We ran HSE06 on interstitial O near the interface of SiO₂ on Si₀.₇₅Ge₀.₂₅(001) strained to Si (depth 0.8 Å in Si₀.₇₅Ge₀.₂₅ (interface 2), 2-fold Si coordination for q = 0, 2-fold for q = -2) (remark: one site in one model; one charge is only metastable; its rebonding leaves an atom further out short of a bond; this method missed its lab check) and found that its transition level above valence band of Si0.75Ge0.25 (0/-1) is 4.33 eV, its transition level below conduction band of Si0.75Ge0.25 (0/-1) is -3.42 eV, its transition level above valence band of amorphous SiO2 (0/-1) is 8.72 eV, its transition level below conduction band of amorphous SiO2 (0/-1) is -1.25 eV, its transition level above valence band of Si0.75Ge0.25 (0/-2) is 2.37 eV and its transition level below conduction band of Si0.75Ge0.25 (0/-2) is -1.46 eV.